Simulation summary

Nb4Co3 (P6/mmm) by RPA@r2SCAN -> energy of formation -0.12 eV per atom
Sr2ZrO2Se2 (I4/mmm), on the lattice of Sr2ZrO2S2 by TASK -> calculated band gap 2.69 eV
Fe4Ag3Pt2 (Imm2) by PET-OMat-S (machine-learned potential) -> lowest optical phonon at the zone centre (negative if imaginary) 46.24 cm⁻¹
MgK2SiTeSe3 (Cm) by GGA-PBEsol -> median energy of the optical transitions 5.348 eV
ZrTaSTe3 (P3m1), +3% biaxial strain in the (0001) plane, other dimensions held by DFT-LDA -> density of states within about 0.2 eV of the Fermi level 0.709 states/eV per atom
CaZrO3 (R-3c), on the lattice of SrZrO3 by HSE06 hybrid DFT -> mean distance to the nearest neighbour 2.175 Å, mean distance from the Ca site to its 3 nearest neighbours 2.383 Å
Ba2Ag2ZrSe4S (Cm) by BLYP (remark: doubtful: the gap is so narrow that the bands may be inverted) -> mean electron mass 0.49 electron masses
BaSrAgCuO4 (Pmmm) by MGGAC -> calculated band gap 0.00 eV
CaMgCo2Si2 (P-3m1) by PBEsol+SOC -> net moment 0.10 μB per atom
Cu2CdIn2Se5 (Cm) by r2SCAN meta-GGA -> shear modulus (Hill average) 21.11 GPa, Young's modulus (Hill average) 56.56 GPa, Poisson's ratio (Hill average) 0.340, longitudinal speed of sound in a polycrystal 3.922 km/s, transverse speed of sound in a polycrystal 1.933 km/s, elastic Debye temperature 219.8 K
MgLa2SiSe6 (R-3) by r2SCAN meta-GGA -> calculated band gap 0.88 eV
BaSrCu3O5 (C2/m), C2/m order with 100% unlike pairs by r2SCAN meta-GGA -> density of states within about 0.4 eV of the Fermi level 0.257 states/eV per atom, energy relative to the Amm2 order 1.052 meV/atom